[LAK ΔSCF on r2SCAN geometries] amorphous InGaZnO₄ generated with a cooling rate of 270 K/ps, Ga atom (neighbours O at 1.85, 1.87, 1.96 and 2.06 Å; H at 1.67 Å; nearest metal Zn at 2.82 Å; 1.67 Å from the defect) at interstitial H (charge -1; as H on metal; nearest metals Ga at 1.7 Å, Ga at 1.8 Å, Ga at 2.5 Å, In at 2.8 Å and Ga at 3.2 Å) (remark: not checked against measurements; a learned potential made the glass; usually not the lowest form at this charge; includes a lasting rearrangement of the glass; without the cell's charged background, about 0.2 eV higher per unit of positive charge): ΔEB(Ga 2p) with respect to the pristine-film Ga average = -0.63 eV